{"formula": "ThPdBeSi2", "sg": "I-4m2", "xc": "r2SCAN meta-GGA", "states at Fermi level with spin-orbit coupling [per eV per atom]": 0.22}